Calculated properties

## clean W(110), surface W atom (bonded to 10 W, and to F and Mo of the adsorbate; level with the adsorbate-free surface's top heavy atom; one of 2 alike) beside the adsorbed product of the step MoF6 → MoF5* + F*, coverage 0.88 × 10¹⁴ cm⁻²
r²SCAN on r²SCAN+rVV10 geometries results
remark: the product may have lower forms
W Bader charge (ground state): 0.26 e
Bader charge of W with the core hole (hole charge included): -0.33 e

## MoF6 on amorphous SiO2 carrying OSiMe3 and OH at 2.1 and 2.1 per nm², respectively, molecular adsorption, coverage 0.69 nm⁻²
ωB97M-V//r²SCAN+rVV10 results
remark: not checked against measurements; distant slab atoms move, so it may depend on the cell's size; one small patch, and a learned potential made the glass; the surface is metastable, as it has a lower form; at best metastable, as a reacted form is lower in r2SCAN+rVV10
E_slab+ads − E_slab − E_ads,free: -0.62 eV

## ZnTe [F-43m, #216], 90° Shockley partial dislocation, Burgers vector 1/6⟨112⟩, line along ⟨110⟩, glide plane (111), core structure: glide set, unreconstructed, dipole array with cores 20 Å apart
HSE06 on r²SCAN geometries results
remark: not checked against measurements
average line energy of the Te- and Zn-terminated dislocation cores, sum of core, elastic strain and fault terms: 0.443 eV/Å

## ordered Hf0.5Zr0.5O2 [Pc, #7], C-Al pair (C_O–Al_Hf), polar orthorhombic phase, Hf and Zr in alternate (001) planes, charge +3, on the O site with 2 Hf at 2.04 to 2.13 Å and 1 Zr at 2.17 Å, atom: C with 2 O at 1.29 to 1.31 Å and 1 Al at 1.96 Å, part of the defect
PBEsol ΔSCF on r²SCAN geometries results
remark: such values missed their lab check; less sure, as charge may have moved towards the hole
C 1s binding energy minus that of carbon substituting for oxygen in charge state -2: 7.86 eV

## atomic hydrogen occupying a subsurface interstice of cobalt/silicon-terminated CoSi(100), H areal density 1.3 nm⁻², energetically preferred site in the top 2.15 Å of the solid
BEEF-vdW on rescaled rev-vdW-DF2 geometries results
remark: the same calculation in rev-vdW-DF2 missed its lab check on pure metals; the clean slab may be magnetic
reaction energy ΔE for 1/2 H2(g) → absorbed H (ΔE < 0 exothermic): 0.83 eV

## H2O adsorbed on hydroxylated monoclinic HfO2(001), with 7.6 bridging OH per nm², coverage 0.95 per nm², intact
ωB97M-V//r²SCAN+rVV10 results
remark: not checked against measurements
E_slab+ads − E_slab − E_ads,free: -0.97 eV

## Ni3Sn [Pmmn], with the a axis shorter than b
DFT (r2SCAN) results
remark: not checked against measurements
electron-phonon mass enhancement parameter λ: 0.142
λ_tr (∥ a): 0.147
b-axis transport EPC constant: 0.142
λ_tr along the c axis: 0.146
Allen-Dynes logarithmic average phonon frequency: 17.9 meV

## a rearranged form of amorphous InGaZnO4 with OH, after adsorbing 0.9 HF per nm², 1.16 nm² cell
r²SCAN+rVV10 results
remark: one patch of a glass that a learned potential made
⟨q_Bader⟩, added H, CN_O = 1: 0.61 e
mean length of the H-O bonds formed by added H with O coordination number 1: 0.962 Å

## amorphous In-Ga-Zn oxide (In:Ga:Zn = 5:1:3), O atom (bonded to 3 In and 1 Ga; 3.72 Å from the defect) at interstitial H (charge +1; as a hydroxyl; nearest metals Zn at 2.4 Å, In at 2.5 Å, In at 2.8 Å, In at 3.0 Å and In at 3.1 Å)
DFT (r2SCAN) results
remark: such values missed their lab check; a learned potential made the glass; the sign means little, as η is near 1
¹⁷O QCC (C_Q): -2.64 MHz
EFG tensor asymmetry: 0.90

## bare W(110) versus amorphous Si3N4 with 4.3 NH2 and 4.3 NH per nm², initial uptake of tetrakis(ethylmethylamido)hafnium after the inhibitor acetylacetone (enol) (100 Pa; a full layer wherever it stays), precursor at 10 Pa
transition-state theory on rev-vdW-DF2//r²SCAN+rVV10 (no better than guessing on published processes) results
remark: this method missed its lab check on sticking probabilities; first steps on ideal surfaces, not a film's selectivity; one patch of a glass that a learned potential made; the slab has a lower form; this approach missed its lab check on selectivity
log10 uptake rate on W(110) minus log10 uptake rate on Si3N4 at 150 °C: -24.3
log10 uptake rate on W(110) minus log10 uptake rate on Si3N4 at 250 °C: -20.1
log10 uptake rate on W(110) minus log10 uptake rate on Si3N4 at 350 °C: -17.2

## reaction Mo(CH2CHCH2)Cp(CO)* → Mo(CH2CHCH2)(CO)* + (Cp)* on Mo(110)
harmonic transition-state theory on rev-vdW-DF2 results
remark: this method missed its lab check on barriers; DFT didn't follow the whole path
lg(k_fwd/s⁻¹) at 200 °C: 3.0
lg(k_fwd/s⁻¹) at 300 °C: 4.8
lg(k_fwd/s⁻¹) at 400 °C: 6.1
lg(k_rev/s⁻¹) at 300 °C, site-normalised, unit coverages: 0.3

## rutile SnO2 [P42/mnm, #136], Hf on the Sn site (Hf_Sn), most favourable atomic arrangement for each defect charge
hybrid DFT (HSE06) results
remark: not checked against measurements
relaxation volume ΔV_rel of the 0 charge state: 2.0 Å^3
strain derivative of the formation energy in charge state 0 under tensile biaxial strain in the (001) plane: -27 meV/%
dE_f/dε (uniaxial stress ∥ [100], tensile ε > 0, q = 0): -6 meV/%

## amorphous SiOCN with 11 at.% H (Si40O40N18C10H14 model), reaction Si-C + NH3 → Si-NH2 + H-C of one molecule with one Si-C bond, at one 1.89 Å bond picked for a low transition state, with the attacked Si bonded to 2 O, 1 N and 1 C, and the leaving C to 2 H and 2 Si at angles of 101°, 111° and 118° to the bond
r²SCAN on r²SCAN+rVV10 geometries results
remark: not checked against measurements; the glass is a bond-switching model
encounter complex energy relative to the infinitely separated molecule and glass: 0.07 eV

## W2C [P-31m, #162], H_i migration, over-barrier hopping only, fastest axis, (001) in-plane, in H2 at 1 bar, treated as a dilute solid solution with no compound precipitating
r²SCAN + harmonic transition-state theory results
remark: not checked against measurements; reaching this path from the most stable site may cost more
log₁₀ of the permeability Φ (atoms m⁻¹ s⁻¹) at 100 °C: 5.5
log₁₀ of the permeability Φ (atoms m⁻¹ s⁻¹) at 400 °C: 11.5
log₁₀ of the permeability Φ (atoms m⁻¹ s⁻¹) at 800 °C: 14.2

## Pt(111) with 0.9 Br/nm² on the terrace, etch step *PtBr + *Br → PtBr2(g) (the Pt is an adatom, and takes Br from the terrace), 1.07 nm² surface cell
r²SCAN+rVV10 results
remark: its electronic state is in doubt
Pt-Br separation at the saddle point (bond formed in the reaction): 3.05 Å
length of the shortest of 3 scissile Pt-Br bonds in the transition-state geometry: 2.51 Å
length of the longest of 3 scissile Pt-Br bonds in the transition-state geometry: 4.33 Å
lower bound on the imaginary frequency of the transition state: 60 cm-1

## gaseous OsO2Cl2, name: dichlorodioxoosmium
ωB97M-V//ωB97X-D3(BJ) results
remark: not checked against measurements; unsure, as CCSD(T) disagrees
VDE (anion): 3.28 eV

## Ru(0001), with a quarter layer of O in hcp hollows (2×2), I atom (bonded to 3 Ru of the surface) of reacted SiH2I2 (split into HISi (on O and Ru), H (on Ru) and I (on Ru)), coverage 0.99 per nm²
r²SCAN+rVV10 results
remark: other products may be lower
closest I–Ru contact distance to the surface: 2.73 Å
longest adsorbate–surface I–Ru bond: 2.77 Å
perpendicular height above the outermost heavy atom of the adsorbate-free substrate: 1.1 Å

## Mg3Pt [P63/mmc, #194], crystal structure from r2SCAN
r²SCAN + SOC results
ρ₀λ product along a (constant mean free path approximation): 12.1 ×10⁻¹⁶ Ω m²
product of bulk resistivity and electron mean free path for current along c, with constant mean free path: 14.9 ×10⁻¹⁶ Ω m²
ratio λ/⟨σ⟩ of mean free path to direction-averaged conductivity (constant λ): 12.9 ×10⁻¹⁶ Ω m²

## silicon (100) surface in the 2×1 reconstruction with one hydrogen atom at each end of every dimer, etch step (*Si)2(*SiH)SiF + HF(g) → (*Si)(*SiH)SiF2 + *SiH (HF breaking the Si-Si back bond; biaxially strained by +2%), 1.23 nm² surface cell
HSE06-D3(BJ)//r²SCAN+rVV10 results
remark: r2SCAN+rVV10 missed its lab check on barriers
ΔE‡ relative to the adsorbed reactants: 1.67 eV
E_TS (relative to separated reactants): 1.34 eV
back-reaction barrier: 2.07 eV

## Cl absorbed interstitially just under the Si-terminated (112) surface of WSi2 (tetragonal), areal chlorine concentration 1.2 nm⁻², lowest-energy configuration with the atom 2.15–4.3 Å below the surface
BEEF-vdW on rescaled rev-vdW-DF2 geometries results
remark: the same calculation in rev-vdW-DF2 missed its lab check on pure metals; metastable, as a structure with a displaced host atom lies lower
absorption energy E_abs of Cl referenced to HCl(g) − 1/2 H2(g) (negative when exothermic): 8.52 eV
energy difference ΔE with respect to Cl at the surface adsorption site: 10.07 eV

## gas-phase oxidative addition of H2O to Mo(CO)5 to form MoH(OH)(CO)5
transition-state theory with Eckart tunneling on ωB97M-V//ωB97X-D3(BJ) results
remark: this method missed its lab check on rates; may be far slower at low pressure
high-pressure-limit log₁₀(reaction efficiency per collision) at 100 °C: -17.9
high-pressure-limit log₁₀(reaction efficiency per collision) at 200 °C: -14.9
high-pressure-limit log₁₀(reaction efficiency per collision) at 300 °C: -12.9
high-pressure-limit log₁₀(reaction efficiency per collision) at 400 °C: -11.4

## OH-terminated amorphous MoO3 (4.1 groups/nm², a model for natively oxidized Mo) relative to OH-terminated amorphous SiO2 (4.1 groups/nm²), initial uptake of tricarbonyl(trimethylenemethane)ruthenium after the inhibitor 3-hexyne (100 Pa; a layer with a one-molecule gap in each cell wherever it stays), precursor gas at 10 Pa
transition-state theory on r²SCAN+rVV10 (no better than guessing on published processes) results
remark: this method missed its lab check on sticking probabilities; first steps on ideal surfaces, not a film's selectivity; one patch of a glass that a learned potential made; the limits are for a further step that takes 1 s or no time; the reference surface relaxed to a lower form; the slab has a lower form; this approach missed its lab check on selectivity; uptake on oxidised Mo is rough
lower end of the estimated range of log10 of the oxidised Mo versus SiO2 uptake-rate ratio at 250 °C: -8.2
lower end of the estimated range of log10 of the oxidised Mo versus SiO2 uptake-rate ratio at 350 °C: -7.3
upper limit of log10 of the uptake rate on oxidised Mo over that on SiO2 at 250 °C: -5.5
upper limit of log10 of the uptake rate on oxidised Mo over that on SiO2 at 350 °C: -2.5

## removal of one chlorine atom from an isolated InCl2(NiPr2) molecule to leave InCl(NiPr2)
ωB97M-V//ωB97X-D3(BJ) results
remark: not checked against measurements
ΔE_diss(0 K): 3.86 eV

## one Ni atom on free-standing pristine monolayer 1H-WS2, where it lands
r²SCAN+rVV10 results
remark: this method missed its lab check
d_⊥ from the sheet mid-plane: 2.50 Å

## Cu [Fm-3m], Al-Cl pair (Al on Cu's site and Cl on Cu's site), 108-site supercell, 4.46 Å apart, on lattice sites 4.37 Å apart, sharing 2 host neighbours
DFT (r2SCAN) results
closest Cl-Cu contact: 2.56 Å
displacement of Cl from the ideal lattice site: 0.07 Å

## polar orthorhombic HfO2 (space group Pca2_1) with 3.12% of the cations replaced by Gd and 3.12% by Nb, cell relaxed to zero stress, single Hf30GdNbO64 SQS, all units switched together via the tetragonal structure
HSE06 on r²SCAN+rVV10 geometries results
remark: 4f levels left out
calculated energy gap (at the transition state): 4.9 eV

## Mo3Si [Pm-3n, #223], Ni on the Si site (Ni_Si)
DFT (r2SCAN) results
relaxation volume in a 216-site supercell: -1.0 Å^3
distance from the point-defect atom to the closest molybdenum atom: 2.72 Å
Bader net charge of the nickel atom forming the defect: -0.57 e

## the gas-phase dissociative ionization e⁻ + ZrCl4(PH3) → ZrCl4⁺ + PH3 + 2 e⁻
B2GP-PLYP-D3(BJ)//ωB97X-D3(BJ) results
remark: not checked against measurements
thermochemical threshold at 0 K: 11.81 eV

## Os3Sn7 [Im-3m], r2SCAN structure
DFT (r2SCAN) results
ρ₀λ product (constant mean free path approximation): 23.7 ×10⁻¹⁶ Ω m²

## aqueous-phase OH⁻-induced scission of the silicon–nitrogen bond in SiH3-NHSiH3 (a cluster representing hydrogen-rich nitride or polysilazane), 3 additional explicit H₂O, etchant at 1 mol L⁻¹, associative reaction path
ωB97M-V/C-PCM//B3LYP-D4 results
remark: this method missed its lab check; ωB97M-V's Si-N barriers are far below those from measured etch rates
Gibbs free energy barrier at 25 °C (largest rise from the reactants or any preceding minimum): 42.3 kJ mol⁻¹
base-10 logarithm of the per-bond Eyring rate in s⁻¹ at 25 °C and an etchant concentration of 1 mol L⁻¹: 5.4

## Al(C2H5)Br2 on Al-terminated Al3Ti(110)
rev-vdW-DF2 results
remark: this method missed its lab check on binding energies; some starts fell apart, so it may be short-lived
free energy of adsorption with harmonic vibrational contributions at 200 °C and 10 Pa: -0.55 eV
free energy of adsorption with harmonic vibrational contributions at 300 °C and 10 Pa: -0.27 eV
free energy of adsorption with harmonic vibrational contributions at 400 °C and 10 Pa: 0.00 eV

## TiO2 in the rutile structure with Be on 1 of the Ti sites and F on 2 of the O sites in 8 formula units, most stable configuration found, fully relaxed cell, monoclinic Cm, parent rutile axes with a ≤ b, monodomain, constant strain, T = 0 K
DFT (LDA) results
remark: the same calculation in r2SCAN+rVV10 missed its lab check; the cell is polar, so this may be a frozen ferroelectric's response; undoped rutile TiO2 comes out much too soft
minimum eigenvalue of the total (electronic + ionic) dielectric tensor: 63.2
median eigenvalue of the static permittivity tensor ε_s: 84.3
largest eigenvalue of the static dielectric tensor: 84.5